{"compound": "NiSi2(111) slab with one Al atom substituted at the Ni site 3.8 Å below its Si-terminated surface", "method": "rev-vdW-DF2", "remark": "metastable, as a structure with a displaced host atom lies lower", "Al height above the topmost atoms of the clean surface [Å]": -3.69, "Δr(Al) relative to the lattice site [Å]": 0.12, "shortest Al–Si distance [Å]": 2.49, "q_Bader(Al) [e]": 1.86, "largest shift in a host atom's position [Å]": 0.28}